Computed values

HSE06 on r²SCAN geometries predicts that rutile GeO2 (P42/mnm) doped with Mo on 4.17% of the Ge sites (1.5×10²¹ cm⁻³) (non-SOC calculation, ordered array of neutral impurities, host at its undoped r2SCAN lattice constants) (remark: not checked against measurements) has an E − E_VBM of the second-lowest minority-spin Mo d level in the conduction band, band average of 5.42 eV, a bottom of the second-lowest minority-channel Mo d state in the conduction band, referenced to the valence band top of 5.35 eV, an upper limit of the second-lowest minority-spin molybdenum d level inside the conduction band, above the VBM of 5.50 eV, a fractional occupancy of the second-lowest Mo d-derived level in the conduction band, minority spin of 0.0 % and a percentage of the second-lowest minority-spin Mo d level in the conduction band localized on Mo of 71 %.